Computed values

When a surface Hf atom (bonded to 6 O, and to O of the adsorbate; 3.1 Å below the adsorbate-free surface's top heavy atom) beside intact adsorbed MoO2Cl2 on amorphous HfO2 surface at a coverage of 6.7 OH per nm² (coverage 0.84 per nm²) is calculated with r2SCAN on r2SCAN+rVV10 geometries (remark: one small patch, and a learned potential made the glass), the Bader charge of Hf (ground state) is 2.69 e and the Bader charge of Hf (with the core hole, counting its charge) is 2.84 e.